DFT results

According to MS2, Cu6Ga2N [Fm-3m] has an E_f of 0.16 eV per atom.

According to HSE, CsLiO [P4/nmm] has a CBM effective mass of 0.60 m₀.

At the r2SCAN+SOC level, LiTe2Ti [P-3m1] shows a calculated E_gap of 0.00 eV.

At the BLYP level, CGe3Si4 [Amm2] shows a DOS near EF (about ±0.4 eV) of 0.091 states/eV per atom.

According to DFT-LDA, MgCd2HgSe4 [I-42m] (+2.4% biaxial strain in the (001) plane, other dimensions held) has a calculated direct band gap of 0.314 eV.

At the r2SCAN+D4 level, Ga2O3 [Pbcn] shows a static relative permittivity of 15.5. Experiment gives Ga2O3 (β, monoclinic, C2/m) a static permittivity of 10.

According to r²SCAN, Cr3FeMo2 [R-3m] (at 8 GPa) has a DOS near EF (about ±0.2 eV) of 1.310 states/eV per atom.

At the WC level, LuSi [Cmcm] (on the lattice of HfSi) (remark: doubtful) shows a ⟨vF⟩ of 4.192 10⁵ m/s.

According to HISS, CoGa2Se4 [I-42m] (-1.5% biaxial strain in the (001) plane) has a calculated E_gap of 2.83 eV.

At the HISS level, STeW [R3m] (+2% biaxial strain in the (0001) plane, other dimensions held) shows a calculated direct band gap of 1.809 eV.

According to MACE-MPA-0 (machine-learned potential), InNZr3 [Pm-3m] has a bulk modulus K of 138 GPa.

At the HSEsol level, BeMn3Se4 [Cm] shows a net magnetization of 0.00 μB per atom.